DFT results

crystal & space group & case & theory & remark & result \\
\hline
Ba4PdTe5 (barium palladium telluride) & #71 & - & r²SCAN+rVV10 & - & E_f -1.67 eV atom⁻¹ \\
K2NiF4-type Sr2CoO4 & - & - & r²SCAN & - & density 5.55 g/cm3; energy above the convex hull of competing phases 16 meV/atom; cohesion energy 5.11 eV atom⁻¹; Fermi-level density of states 0.19 per eV per atom \\
PbHgCl6 (lead mercury chloride) & #5 & - & HSE & - & calculated energy band gap 2.27 eV \\
BaRu2SiAs & #107 & - & r²SCAN & - & E_f -0.75 eV atom⁻¹ \\
alpha-NbO(PO4) & - & - & DD-r²SCANH with spin-orbit coupling & - & calculated energy band gap 6.18 eV \\
TlCdAsS3 & Cmce & (001) surface & HSE06, with the vacuum from r²SCAN+rVV10 & - & IP (HSE06) 4.93 eV; hybrid-functional (HSE06) electron affinity at the most stable facet 2.53 eV \\
Cs2GeI4 & #42 & - & r²SCAN+rVV10 & - & E_f -1.17 eV atom⁻¹ \\
SnSe grown at 350 °C (anion share 1) with Na at a doping level of 10^18.68 cm⁻³ & - & - & VASP (PBEsol with hybrid band edges) & - & log10 of the p-type carrier density in 1/cm³ 18.71; log10(compensating charge concentration [cm^-3]) 12.13; chemical-potential supersaturation -0.240 eV \\
TlBi2ReO8 (thallium bismuth rhenium oxide) & #12 & - & r²SCAN & - & density 8.62 g/cm3; energy above the convex hull of competing phases 36 meV/atom; cohesion energy 4.45 eV atom⁻¹ \\
HO–Si(O)(O)–Si–CH3 surface dimer under +0.5% strain & - & - & GGA-PBE & - & sum of the strain and steric energies 0.56 eV per dimer; ionization energy 4.24 eV \\
MoSe2: monolayer MoSe2 with 1 C, 1 O and 1 H added, and 1 Se removed, structure f59281 & - & - & our DFT code (PBEsol) & - & energy relative to the starting structure 1.05 eV \\
CaYCuI6 (calcium yttrium copper iodide) & #149 & - & DD-r²SCANH with spin-orbit coupling & - & offset of the lowest direct gap above the band gap computed with DD-r²SCANH 0.03 eV \\
Ir-Be compound IrBe & #63 & (111) face & GGA-PBE & - & E_vac − EF 5.22 eV \\
Rh-Pd-Cu-Sn compound RhPdCuSn & #216 & (110) face & RPBE & - & RPBE dissociative adsorption energy of CH4 (adjacent fragments) 0.79 eV \\
silicon containing 3×10¹³ antimony atoms/cm³ and strained by +0.15% & - & - & VASP (PBEsol) & - & impurity binding energy 32.3 meV; √⟨r²⟩ 3.43 nm; freeze-out temperature Tf 40.4 K \\
1:1:1 Br/Cl/NH2-terminated Ge(111) surface (ε = +0.5%) & - & - & GGA-PBEsol & - & E_grafting -0.303 eV per site \\
(321)-oriented Ti4MoSiSb2 surface & #140 & - & r²SCAN & - & E_vac − EF 4.14 eV \\
Sr-La-Ir compound SrLaIr & #216 & (110) face & GGA-PBE & - & E_surf 0.58 J/m2 \\
ZnInIO6 & #102 & - & HSE06+D3 & - & total magnetic moment per atom 0.00 μ_B/atom \\
ZrMoP (zirconium molybdenum phosphide) & #189 & - & r²SCAN & - & E_f -1.07 eV atom⁻¹ \\
PbSn2O6 & P-31m & - & r²SCAN+rVV10 & - & density 7.99 g/cm3; energy above the convex hull of competing phases 78 meV/atom; cohesion energy 4.58 eV atom⁻¹ \\
ruthenium (0001) with an overlayer of platinum (strain −2%, temperature 330 °C, pressure 10000 Pa) & - & - & RPBE & counted from water less hydrogen & energy of O(ads) 2.40 eV \\
ZnMo3S4 (zinc molybdenum sulfide) & #1 & - & HSE & - & calculated energy band gap 1.60 eV \\
Sr2RhIr3 & R-3m & (0001) surface & r²SCAN & - & E_surf 1.20 J/m2 \\